Calculated properties

Q: What does DFT (r2SCAN) give for the recoil ejection of GeF3 from the surface of surface formed when 15.6 F atoms per nm² are added to clean Ge(100) with p(2×2) dimer buckling (GeF3 with 1 Ge-Ge bond to the surface given a translational kick straight out along the normal, its Ge starting 1.12 Å under the highest atom, in a 1.28 nm² cell at 0 K) (remark: Bader's method divides the host's own bonds unreliably)?
A: The initial Bader charge of the Ge recoil atom is 1.82 e and the average QTAIM charge of the Ge atoms directly bonded to it before the impulse is 0.15 e.